When the reaction H2O(g) → O(surface) + H2(g) on TiN (100) surface, bare before adsorption, with 16.8 × 10¹⁴ O atoms/cm² adsorbed (0.71 nm² cell) is calculated with rev-vdW-DF2//r2SCAN+rVV10 (remark: not checked against measurements; a rebuilt layer, which a real surface needn't reach; the slab may be too thin), the mean reaction energy (from zero up to this coverage) is -0.67 eV.